## BaCu₂Ni₂F₁₂ (Pn-3, #201)
r2SCAN+U results
ΔE_f: -2.3 eV per atom

## NbO-type WN
DFT-r2SCAN results
ΔE_f: -0.5 eV per atom
lab value: WN (δ, WC-type, P-6m2): formation enthalpy = -24.5 kJ/mol (298 K)